hexagonal Ba3TiTc2O9 (space group P63/mmc) by r2SCAN -> E_f -2.75 eV per atom
tetragonal H3Si2BO4 (space group I41) by PBE -> E_f -1.62 eV per atom
rhombohedral CsBaYF6 (space group R3) by HSE06 -> E_f -3.84 eV per atom
monoclinic lead ferrotantalate (space group C2/m) by r2SCAN+U -> E_f -2.08 eV per atom
Ag3Ti3I14 (space group P1) by r2SCAN+rVV10 -> E_f -0.64 eV per atom
L21 Cu2ZrAl by PBE -> E_f -0.37 eV per atom
rhombohedral Zr2AsTe2 (space group R-3m) by r2SCAN+D4 -> E_f -1.19 eV per atom
monoclinic LuHfTaO6 (space group P2/c) by r2SCAN -> E_f -3.58 eV per atom
NbSbO4 (space group Cc) by r2SCAN+U -> E_f -2.40 eV per atom
monoclinic NaNi2TeO6 (space group C2) by r2SCAN+U -> E_f -1.31 eV per atom
monoclinic Na5InSe4 (space group C2/c) by r2SCAN -> E_f -1.16 eV per atom
orthorhombic Ba2Cu2ZnSe4 (space group Fddd) by r2SCAN+rVV10 -> E_f -0.99 eV per atom
orthorhombic CsCuO (space group Cmcm) by r2SCAN+rVV10 -> E_f -1.09 eV per atom
tetragonal CaCoOsSi2 (space group I-4m2) by r2SCAN -> E_f -0.57 eV per atom
hexagonal TiVCu2Sn2 (space group P63/mmc) by r2SCAN -> E_f -0.11 eV per atom
hexagonal BaCdPb (space group P-6m2) by r2SCAN -> E_f -0.59 eV per atom